Computed values

formula & case & method & remark & normal stress at 13.5% strain [GPa] & normal stress at 15% strain [GPa] \\
\hline
Si segregated to a substitutional site at the Σ5 (310)[001] STGB in fcc Cu & one Si atom per 0.20 nm² of boundary, pulled along its normal at 0 K with the lateral lattice held, 40-site bicrystal 3.6 Å across at its narrowest with boundaries 12 Å apart, strain counted from the clean bicrystal's length, tension positive & RPBE & not fully relaxed & 8.1 & 8.7 \\